Q: What does r²SCAN give for LaRuH5 (P21/m)?
A: The solar absorptance of an opaque sample is 71 %, the daylight transmittance of a 10 nm film is 58 %, the width of the photon-energy range with hyperbolic dispersion is 0.11 eV and the average interband contribution to Im(ε) in the 800–2500 nm range is 6.3.

Task: estimate the r²SCAN result for Ca2NiPtP2 (Pmc21).
Answer: solar absorptance of an opaque sample 55 %, daylight transmittance of a 10 nm film 30 %, width of the photon-energy range with hyperbolic dispersion 0.00 eV and average interband contribution to Im(ε) in the 800–2500 nm range 11

Task: estimate the r²SCAN+rVV10 result for Sr2AgAs (Amm2).
Answer: solar absorptance of an opaque sample 63 %, daylight transmittance of a 10 nm film 36 %, width of the photon-energy range with hyperbolic dispersion 0.00 eV and average interband contribution to Im(ε) in the 800–2500 nm range 8.0

Q: What does r²SCAN give for Sr2ZnGe3 (P63/mmc)?
A: The solar absorptance of an opaque sample is 54 %, the daylight transmittance of a 10 nm film is 22 %, the width of the photon-energy range with hyperbolic dispersion is 0.00 eV and the average interband contribution to Im(ε) in the 800–2500 nm range is 8.7.

Task: estimate the r²SCAN result for WAl3 (C2/m).
Answer: solar absorptance of an opaque sample 50 %, daylight transmittance of a 10 nm film 18 %, width of the photon-energy range with hyperbolic dispersion 0.00 eV and average interband contribution to Im(ε) in the 800–2500 nm range 14

Task: estimate the r²SCAN result for Co2GeSi (P21).
Answer: solar absorptance of an opaque sample 53 %, daylight transmittance of a 10 nm film 26 %, width of the photon-energy range with hyperbolic dispersion 0.00 eV and average interband contribution to Im(ε) in the 800–2500 nm range 28

Task: estimate the r²SCAN result for Ba2Sc2Sn2O (I4/mmm).
Answer: solar absorptance of an opaque sample 58 %, daylight transmittance of a 10 nm film 37 %, width of the photon-energy range with hyperbolic dispersion 0.00 eV and average interband contribution to Im(ε) in the 800–2500 nm range 16

Task: estimate the r²SCAN result for ThCuIn (F-43m).
Answer: solar absorptance of an opaque sample 49 %, daylight transmittance of a 10 nm film 24 % and average interband contribution to Im(ε) in the 800–2500 nm range 26

Task: estimate the r²SCAN result for ErPdAs (Pnma).
Answer: solar absorptance of an opaque sample 55 %, daylight transmittance of a 10 nm film 23 %, width of the photon-energy range with hyperbolic dispersion 0.00 eV and average interband contribution to Im(ε) in the 800–2500 nm range 9.8

Q: What does r²SCAN+rVV10 give for Sr3SnN (Cmmm)?
A: The solar absorptance of an opaque sample is 64 %, the daylight transmittance of a 10 nm film is 37 %, the width of the photon-energy range with hyperbolic dispersion is 0.00 eV and the average interband contribution to Im(ε) in the 800–2500 nm range is 5.6.

Q: What does r²SCAN give for YbAuSb (P63mc)?
A: The solar absorptance of an opaque sample is 53 %, the daylight transmittance of a 10 nm film is 23 %, the width of the photon-energy range with hyperbolic dispersion is 0.00 eV and the average interband contribution to Im(ε) in the 800–2500 nm range is 18.

Q: What does r²SCAN+rVV10 give for Bi2Sn5S8 (P-3m1)?
A: The solar absorptance of an opaque sample is 50 %, the daylight transmittance of a 10 nm film is 18 %, the width of the photon-energy range with hyperbolic dispersion is 0.00 eV and the average interband contribution to Im(ε) in the 800–2500 nm range is 11.